Computed values

crystal & space group & functional & remark & result \\
\hline
TiZr2N3 & I4/mmm & PBEsol & without LO-TO splitting & top optical phonon 615 cm-1 \\
trigonal Al$_{3}$PAs$_{2}$ & P3m1 & WC & - & hole mass (harmonic mean over directions) 0.273 m_e \\
tetragonal TiWGe$_{4}$ & P4/mmm & PBEsol & - & phonon-limited resistivity at 300 K 17.5 μΩ cm \\
trigonal InAuPdGe & P3m1 & PBEsol & - & computed band gap 0.00 eV \\